DFT results

With DFT-PBEsol, we obtain for an isolated sheet of TaSe2 a DOS near EF (about ±0.2 eV) of 0.791 states/eV per atom.

With DFT-PBEsol, we obtain for Ni3PtSi4 (Pm) (+1% biaxial strain in the (001) plane, other dimensions held) a DOS near EF (about ±0.2 eV) of 0.289 states/eV per atom, an E_strain of 3.298 meV/atom and an average in-plane stress (σxx + σyy)/2 (tensile > 0) of 4.165 GPa.

With RPBE, we obtain for α-Ta2C a DOS near EF (about ±0.2 eV) of 0.229 states/eV per atom and an average band velocity magnitude at EF of 4.539 10⁵ m/s.

With DFT-PBEsol, we obtain for NiZrSi2 (Pmn21) (-1.5% biaxial strain in the (010) plane) a DOS near EF (about ±0.2 eV) of 0.284 states/eV per atom, an E_strain of 5.317 meV/atom and an average in-plane stress (σxx + σyy)/2 (tensile > 0) of -4.025 GPa.